Q: What does DFT-HSE06 give for orthorhombic Ta2SrLiO6F (space group Imma, No. 74)?
A: The calculated bandgap energy is 5.29 eV.

Q: What does DFT-HSE06 give for C11H20Cl2GeN2 (space group Cc)?
A: The calculated Eg (direct) is 4.55 eV and the calculated electronic band gap Eg with SOC included is 4.55 eV.

Q: What does DFT-r2SCAN give for tetragonal CuNi3U2Si4 (space group P-4m2, No. 115)?
A: The uranium 6d occupation number per atom is 3.0, the normalized first moment of the occupied U 6d projected density of states about EF is -3.43 eV, the uranium 5f occupation number per atom is 2.9, the normalized first moment of the occupied U 5f projected density of states about EF is -0.76 eV, the nickel 3d occupation number per atom is 8.8 and the normalized first moment of the occupied Ni 3d projected density of states about EF is -2.55 eV.

Task: estimate the DFT-r2SCAN result for MoNi4Cu2 (space group Cmmm).
Answer: interband imaginary permittivity ε″ at 0.5 eV 80, interband imaginary permittivity ε″ at 0.75 eV 80, interband imaginary permittivity ε″ at 1 eV 55, interband imaginary permittivity ε″ at 1.25 eV 44, interband imaginary permittivity ε″ at 1.5 eV 36 and interband imaginary permittivity ε″ at 2 eV 33